Calculated properties

PET-OMat-S (machine-learned potential) run on Fe2PtNi (P4/mmm) finished: Voigt–Reuss–Hill shear modulus = 89.96 GPa, E_VRH = 230.1 GPa, elastic tensor component C11 = 224.5 GPa, elastic tensor component C12 = 135.1 GPa, elastic tensor component C13 = 136.8 GPa, elastic tensor component C33 = 310.2 GPa
MACE-MPA-0 (machine-learned potential) run on La4BiSbO4 (P4/mmm), 1 + 1 superlattice finished: Voigt–Reuss–Hill shear modulus = 30.09 GPa, E_VRH = 79.00 GPa, VRH Poisson's ratio = 0.312, longitudinal sound speed in the polycrystalline material = 4.030 km s⁻¹, isotropic aggregate V_S = 2.104 km s⁻¹, Debye temperature Θ_D from the average sound velocity = 245.7 K
GFN1-xTB (tight binding) run on ordered GaAs0.5P0.5 (P-4m2), 2 + 2 superlattice finished: Voigt–Reuss–Hill shear modulus = 32.21 GPa, E_VRH = 82.53 GPa, VRH Poisson's ratio = 0.281, empirically estimated Vickers hardness = 4.864 GPa, longitudinal sound speed in the polycrystalline material = 4.910 km s⁻¹, isotropic aggregate V_S = 2.710 km s⁻¹
MACE-MPA-0 (machine-learned potential) run on Hf2Ti2CN (I-4m2), 1 + 1 superlattice finished: Voigt–Reuss–Hill shear modulus = 92.03 GPa, E_VRH = 234.2 GPa, elastic tensor component C11 = 344.4 GPa, elastic tensor component C12 = 127.1 GPa, elastic tensor component C13 = 106.9 GPa, elastic tensor component C33 = 217.9 GPa
SevenNet-l3i5 (machine-learned potential) run on ordered Mg0.5Zn0.5SiO3 (P2/m), 2 + 2 superlattice finished: Voigt–Reuss–Hill shear modulus = 44.89 GPa, E_VRH = 123.0 GPa, VRH Poisson's ratio = 0.370, longitudinal sound speed in the polycrystalline material = 7.287 km s⁻¹, isotropic aggregate V_S = 3.314 km s⁻¹, Debye temperature Θ_D from the average sound velocity = 519.3 K
GFN1-xTB (tight binding) run on Al2AsP (R3m), 2 + 2 superlattice finished: Voigt–Reuss–Hill shear modulus = 32.63 GPa, E_VRH = 84.45 GPa, VRH Poisson's ratio = 0.294, empirically estimated Vickers hardness = 4.927 GPa, longitudinal sound speed in the polycrystalline material = 6.020 km s⁻¹, isotropic aggregate V_S = 3.252 km s⁻¹
PBE+D3(BJ) run on tungsten sulfoselenide (P-3m1), 4 + 4 superlattice finished: Voigt–Reuss–Hill shear modulus = 47.33 GPa, E_VRH = 113.2 GPa, VRH Poisson's ratio = 0.195
PET-OMat-S (machine-learned potential) run on FeCoB2 (Pmma), 1 + 1 superlattice finished: Voigt–Reuss–Hill shear modulus = 139.9 GPa, E_VRH = 358.8 GPa, VRH Poisson's ratio = 0.282, longitudinal sound speed in the polycrystalline material = 8.000 km s⁻¹, isotropic aggregate V_S = 4.408 km s⁻¹, Debye temperature Θ_D from the average sound velocity = 735.5 K
PET-OMat-S+D3(BJ) (machine-learned potential) run on ordered In0.75Ga0.25Te0.5S0.5 (P3m1) finished: Voigt–Reuss–Hill shear modulus = 14.55 GPa, E_VRH = 37.39 GPa, elastic tensor component C11 = 63.81 GPa, elastic tensor component C12 = 21.42 GPa, elastic tensor component C13 = 13.91 GPa, elastic tensor component C33 = 41.95 GPa
PET-MAD-S 1.6+D3(BJ) (machine-learned potential) run on ordered GeTe0.5S1.5 (C2) finished: Voigt–Reuss–Hill shear modulus = 14.59 GPa, E_VRH = 36.45 GPa, highest Gamma-point phonon wavenumber of the calculated cell = 379.0 cm^-1, VRH Poisson's ratio = 0.249, longitudinal sound speed in the polycrystalline material = 3.348 km s⁻¹, isotropic aggregate V_S = 1.934 km s⁻¹
MEAM (force field) run on FeCo2Mn (P4/mmm) finished: Voigt–Reuss–Hill shear modulus = 65.49 GPa, E_VRH = 176.8 GPa, elastic tensor component C11 = 250.7 GPa, elastic tensor component C12 = 147.4 GPa, elastic tensor component C13 = 182.9 GPa, elastic tensor component C33 = 247.1 GPa
MACE-MPA-0 (machine-learned potential) run on YTaSiGe (Pmc21), 1 + 1 superlattice finished: Voigt–Reuss–Hill shear modulus = 72.34 GPa, E_VRH = 184.4 GPa, highest Gamma-point phonon wavenumber of the calculated cell = 339.1 cm^-1, VRH Poisson's ratio = 0.274, longitudinal sound speed in the polycrystalline material = 5.295 km s⁻¹, isotropic aggregate V_S = 2.953 km s⁻¹